First-principles data

ScCu2Zn (Fm-3m), on the lattice of ScAu2Zn by HISS => computed band gap 0.0 eV
LuAg2In (Fm-3m) by SCAN => density of states within about 0.2 eV of the Fermi level 0.313 states/eV per atom, mean Fermi velocity 8.127 10⁵ m/s
Cu2MgSiSe2Te2 (C2) by HISS+SOC => computed smallest direct gap 2.208 eV, hole mass (harmonic mean over directions) 0.352 m_e
Al3PAs2 (Cmc21) by DFT-HSE06 => computed band gap 2.5 eV